## H_Se defect in a free-standing 1T-HfSe2 monolayer
r²SCAN+rVV10 with spin–orbit coupling results
remark: a shallow level, mostly set by the cell's size; depends on the cell's size; such values missed their lab check
transition level above valence band (+1/0): 0.59 eV
transition level below conduction band (+1/0): 0.19 eV
transition level relative to the vacuum level (+1/0): -5.12 eV

## Cu(110) under 1.5% of biaxial tension
r²SCAN+rVV10 results
d-band centre of top-layer Cu relative to the Fermi level: -2.39 eV

## amorphous In-Ga-Zn oxide (In:Ga:Zn = 4:1:1), Ga atom (bonded to 5 O; 3.79 Å from the defect) at an O vacancy holding one H (charge -1; as H on metal; the missing O was bonded to 2 In and 1 Ga; nearest metals In at 1.7 Å, In at 1.8 Å, In at 2.1 Å, In at 3.0 Å and In at 3.6 Å)
DFT-r2SCAN results
remark: not checked against measurements; a learned potential made the glass; it may ionize in a larger cell; metals trap two of the electrons, and in HSE06 such forms are almost never as stable as charge +1; without the cell's charged background, about 0.2 eV higher per unit of positive charge; with the core hole its sign may differ
initial-state Ga 1s binding-energy shift (relative to its element's mean in the defect-free film): -0.04 eV
initial-state Ga 1s binding-energy shift (relative to the same atom without the defect): -0.12 eV

## gaseous Ge2H4, name: digermene
PBE0-D3(BJ)//ωB97X-D3(BJ) results
remark: not checked against measurements
adiabatic ionization energy: 7.76 eV
vertical electron affinity: 0.63 eV
adiabatic electron affinity: 1.59 eV
anion vertical detachment energy: 1.92 eV

## initially bare TiN(100), then modified (N replaced by O: 2.8 per nm²), recoil ejection of O from the surface, O recoil perpendicular to and away from the surface, site 0.14 Å below the outermost atom, 5 O–Ti surface bonds, cell area 0.71 nm², 0 K
r²SCAN+rVV10 on r²SCAN geometries results
remark: not checked against measurements
frozen-atom removal energy (to take neutral O far away with every atom frozen): 8.21 eV

## atomic N adsorbed on α-quartz SiO2(0001) with 9.7 geminal silanols per nm², coverage 0.70 per nm², reacted: NOH (with OH from the surface, on Si)
rev-vdW-DF2//r²SCAN+rVV10 results
remark: the same calculation in r2SCAN+rVV10 missed its lab check; other products may be lower
reactive adsorption energy from the gas (negative if exothermic): -1.33 eV

## HfN in Fm-3m, Zn on N's site
PBEsol on r²SCAN geometries results
remark: not checked against measurements
solution energy (against bulk Zn and N2): 6.93 eV

## single molybdenum atom on the (0001) face of titanium
DFT-PBEsol results
remark: the same calculation in r2SCAN+rVV10 missed its lab check on barriers; the search for paths was incomplete; a saddle lies slightly off the traced path; a lower route may have been missed; the program warned about an electronic state; functionals disagree on its spin
hopping diffusion barrier in the easiest direction: 0.229 eV

## (010)-oriented α-MoO3 with 1.5 HF/nm² adsorbed on a previously adsorbate-free surface, removal of one surface atom as H2O(g), cell area 1.29 nm²
rev-vdW-DF2//r²SCAN+rVV10 results
remark: not checked against measurements; an upper bound; the slab may be too thin
removal energy (at the easiest site found, with any ligands taken from the surface): 1.47 eV

## cyclo-[CCCCHCH] on Al-terminated RuAl(100)
r²SCAN+rVV10//rev-vdW-DF2 results
remark: the same calculation in rev-vdW-DF2 missed its lab check
formation energy (against CH4(g) and H2(g)): 8.09 eV

## am-InGaZnO4, O atom (bonded to 3 In and 1 Ga; 2.75 Å from the defect) at an O vacancy holding one H (charge -1; as H on metal; the missing O was bonded to 3 In and 1 Ga; nearest metals In at 2.1 Å, In at 2.3 Å, Ga at 2.4 Å, In at 2.6 Å and Ga at 3.7 Å)
DFT-r2SCAN results
remark: not checked against measurements; a learned potential made the glass; metals trap two of the electrons, and in HSE06 such forms are almost never as stable as charge +1; without the cell's charged background, about 0.2 eV higher per unit of positive charge; with the core hole its sign may differ
initial-state O 1s binding-energy shift (relative to its element's mean in the defect-free film): -0.21 eV
initial-state O 1s binding-energy shift (relative to the same atom without the defect): -0.03 eV

## the gas-phase reaction ZnF(OH) → Zn(OH) + F
PBE0-D3(BJ) results
bond dissociation enthalpy at 298 K: 495.7 kJ/mol
reaction entropy at 298 K and 1 bar: 134 J/(mol K)

## bare Ru(0001) surface, reaction HfCp(NMe2)3 → C11H22HfN3* + H* (by C-H scission; HfCp(NMe2)3 = (cyclopentadienyl)tris(dimethylamido)hafnium) at a full inhibitor layer of trimethylamine (bound by NMe3 → C3H8N* + ½ H2; 3.2 per nm²), less one molecule per cell,, lateral cell area 1.57 nm², under 10 Pa of gas
transition-state theory on r²SCAN+rVV10 results
remark: not checked against measurements; with estimated vibrations
Arrhenius activation energy of the reaction from the adsorbed state (250 °C): 0.30 eV
log10 of the prefactor of the reaction from the adsorbed state in s⁻¹ (250 °C): 8.4
log10 of the rate constant of the reaction from the adsorbed state in s⁻¹ (250 °C): 5.5
log10 of the reverse rate constant in s⁻¹ (250 °C): 6.5
log10 of the reaction probability per collision (250 °C): -4.4

## amorphous In-Ga-Zn oxide (In:Ga:Zn = 1:2:1), Ga atom (bonded to 4 O; 3.79 Å from the defect) at interstitial H (charge -1; as H on metal; nearest metals In at 1.8 Å, In at 2.6 Å, In at 3.2 Å, In at 3.4 Å and Ga at 3.4 Å)
DFT-r2SCAN results
remark: not checked against measurements; a learned potential made the glass; usually not the lowest form at this charge; without the cell's charged background, about 0.2 eV higher per unit of positive charge; with the core hole its sign may differ
initial-state Ga 1s binding-energy shift (relative to its element's mean in the defect-free film): 0.38 eV
initial-state Ga 1s binding-energy shift (relative to the same atom without the defect): 0.12 eV

## amorphous Al2O3 on an amorphous InGa3Zn2O8 substrate, Ga atom (bonded to 4 O at 1.79 to 2.09 Å and 1 Cl at 2.52 Å; bonded to the added Cl; 0.5 Å into the amorphous InGa3Zn2O8 from the interface) at an O vacancy with added Cl (charge +1; 0.8 Å into the amorphous InGa3Zn2O8 from the interface) in a stack
DFT-HSE06 results
remark: one small model of the interface
intrinsic-atomic-orbital (IAO) charge of Ga (ground state): 1.03 e

## scission of OSiO* into SiO* and O* on the (011) face of IrSi terminated by Si (axes b < a < c)
r²SCAN+rVV10//rev-vdW-DF2 results
remark: not checked against measurements
reaction energy (each species adsorbed separately): 1.31 eV

## amorphous HfO2 with 6.7 OH/nm², reaction O-H* + Hf(OtBu)4 → O-Hf(OtBu)3* + tBuOH (Hf(OtBu)4 = tetrakis(tert-butoxo)hafnium) at a full inhibitor layer of acetylacetone (enol) (bound by Hacac + OH* → C5H7O2* + H2O; 3.3 per nm²), less one molecule per cell,, supercell area of 1.19 nm²
r²SCAN+rVV10 results
remark: not checked against measurements; a surface atom is drawn up, over an unknown barrier; one patch of a glass that a learned potential made
reaction energy (from the separated reactants to the adsorbed products): 0.74 eV
reaction energy (from the separated reactants to the separated products): 1.12 eV

## Zr at the bcc Mo Σ9 (221)[1-10] symmetric tilt GB, 1 solute atom per 0.89 nm²
DFT-r2SCAN results
remark: only its sign was checked against measurements
Rice-Wang change in the work of separation per solute atom (negative if embrittling) (solute left where the cleavage finds it): 0.38 eV
change in the work of separation per area (solute left where the cleavage finds it): 0.07 J/m²

## B4 zinc monoxide, O vacancy (V_O), charge +1, spin 1/2, about C3v symmetry, nucleus: Zn with 3 O at 1.92 Å, 3.41 Å from the atom with the most spin
DFT-HSE06 results
remark: this charge is never the stable one; the isotropic part lacks core polarization
isotropic ⁶⁷Zn hyperfine coupling a: 39.2 MHz
axial ⁶⁷Zn hyperfine coupling b (A∥ = a + 2b): 4.71 MHz

## bond scission in a free Se(NCO)2 molecule to form Se(NCO) and NCO
ωB97M-V//ωB97X-D3(BJ) results
remark: not checked against measurements
bond dissociation energy at 0 K: 2.44 eV

## gaseous CoCl2(py), name: dichloro(pyridine)cobalt
ωB97X-D3(BJ) results
Co-Cl distance (center to ligand): 2.166 Å
Co-N distance: 2.062 Å
Cl-Co-Cl angle: 148 degrees
smallest Cl-Co-N angle: 105 degrees
largest Cl-Co-N angle: 106 degrees

## La-doped wurtzite AlN with La on 8.33% of cation sites, (0001) film, biaxial strain ε = -3%, one quasi-random cation arrangement in an Al44La4N48 cell
r²SCAN+rVV10 results
remark: this method missed its lab check
optical permittivity perpendicular to c: 4.64
optical permittivity along c: 4.88

## otherwise H-covered Si(001)-2×1, reaction SbH3(g) → SbH2* + H* (dissociative adsorption; SbH2 goes to the Ge atom and H to the Si atom) at the two atoms of one dimer (bare Si and bare Ge), 2.36 nm² cell
transition-state theory on RPBE//r²SCAN+rVV10 results
remark: r2SCAN+rVV10 missed its lab check on barriers
log10 of the rate of crossing the barrier in s⁻¹ (from the gas at 1 Torr, per free site, 400 °C): 1.4
log10 of the rate of crossing the barrier in s⁻¹ (from the gas at 1 Torr, per free site, 600 °C): 1.5
log10 of the rate of crossing the barrier in s⁻¹ (from the gas at 1 Torr, per free site, 800 °C): 1.7
log10 of the rate of crossing the barrier in s⁻¹ (from the gas at 1 Torr, per free site, 1000 °C): 1.8
log10 of the rate constant of crossing the barrier in s⁻¹ (from the adsorbed state, 400 °C): 10.1
log10 of the rate constant of crossing the barrier in s⁻¹ (from the adsorbed state, 600 °C): 10.6

## D022 vanadium trialuminide, Strukturbericht D0_22
DFT-PBEsol results
remark: not checked against measurements
product ρλ of resistivity and mean free path (constant mean free path, along a): 81.7 ×10⁻¹⁶ Ω m²
product ρλ of resistivity and mean free path (constant mean free path, along c): 52.4 ×10⁻¹⁶ Ω m²
product ρλ of resistivity and mean free path (constant mean free path, averaged over directions): 68.9 ×10⁻¹⁶ Ω m²

## the gas-phase protolysis SiH2Cl2 + CH3CH(CH3)OH → SiHCl2OCH(CH3)2 + H2
ωB97M-V//ωB97X-D3(BJ) results
Eckart tunneling factor at the highest transition state (100 °C): 4.2
Eckart tunneling factor at the highest transition state (200 °C): 2.2
Eckart tunneling factor at the highest transition state (300 °C): 1.7
Eckart tunneling factor at the highest transition state (400 °C): 1.5

## gas-phase dissociation SiMeF2⁻ → SiMeF⁻ + F
ωB97M-V//ωB97X-D3(BJ) results
remark: not checked against measurements
dissociation energy at 0 K: 6.46 eV

## W(CH3)2 + H → W(CH3) + CH4 reaction with all species adsorbed on W(110)
r²SCAN+rVV10//rev-vdW-DF2 results
remark: the same calculation in rev-vdW-DF2 missed its lab check
activation barrier from the separately adsorbed reactants: 2.20 eV

## SiF4 adsorbed on Si-terminated Mo3Si(110)
rev-vdW-DF2 results
remark: this method missed its lab check
adsorption energy (negative if bound): -0.21 eV
formation energy (against HF(g), SiH4(g) and H2(g)): -5.36 eV

## gas-phase dissociative ionization e⁻ + BMe2(NMe2) → BMe(NMe2) + CH3⁺ + 2 e⁻
r²SCAN-D4//ωB97X-D3(BJ) results
remark: not checked against measurements
thermochemical threshold energy at 0 K: 14.12 eV

## gas-phase reaction Zr(N(CH3)2)3Cp → ZrH(N(CH3)2)2Cp + CH3NCH2
ωB97M-V//PBE0-D3(BJ) results
remark: not checked against measurements
reaction enthalpy at 298 K: 176.2 kJ/mol

## HfZrO4 in Pc, interstitial N, polar orthorhombic phase, Hf and Zr in alternate (001) planes, charge +2, spin 1/2, about C1 symmetry, nucleus: O with 1 N at 1.37 Å, 2 Hf at 2.25 to 2.27 Å and 1 Zr at 2.54 Å, 1.37 Å from the atom with the most spin
r²SCAN on HSE06 geometries results
quadrupole coupling eQVzz/h of ¹⁷O: -12.3 MHz
net spin on the atom (in its Voronoi cell): 0.107 electrons

## isolated neutral Li–Zn atom pair, classical trajectories on the repulsive branch of the lowest potential curve found, Zn impinging on stationary Li, laboratory impact energy
scalar-relativistic r²SCAN results
remark: not checked against measurements
nuclear stopping cross section (at 1042 eV): 285 eV Å²
nuclear stopping cross section (at 3126 eV): 429 eV Å²
nuclear stopping cross section (at 10421 eV): 570 eV Å²
nuclear stopping cross section (at 31262 eV): 660 eV Å²